Calculated properties

r²SCAN predicts that CaMgMo2O8 [No. 119] has a formation energy of -2.52 eV per atom. r2SCAN+rVV10 predicts that C6H7Cl2N [No. 14] has a formation energy of -0.19 eV per atom. r2SCAN+U gives Cl2F4MoRb2 [No. 12] a formation energy of -2.57 eV per atom. r²SCAN gives Ga3IrRh2 [No. 123] a formation energy of -0.63 eV per atom. r²SCAN gives Fe5HoP3 [No. 62] a formation energy of -0.63 eV per atom. r2SCAN+rVV10 predicts that C5H5Br5 [P21/c] has a formation energy of -0.05 eV per atom. r²SCAN gives CuNi [No. 187] a formation energy of 0.06 eV per atom. r2SCAN+rVV10 gives C8H5KO4 [No. 29] a formation energy of -0.61 eV per atom.